{"formula": "K2NiF4-type Ca2GeO4", "sg": "#139", "xc": "DFT-r2SCAN", "calculated E_gap [eV]": 4.0}